First-principles data

r²SCAN-D4//ωB97X-D3(BJ) run on gas-phase abstraction Ir(MeCp)(chd) + H → Ir(cyclo[CH2CHCHCHCHCH])(MeCp) + H2, chd: 1,3-cyclohexadiene (remark: the same calculation in ωB97M-V missed its lab check on activation energies) finished: activation enthalpy at 298 K (from separated reactants, doublet path) = -14.8 kJ/mol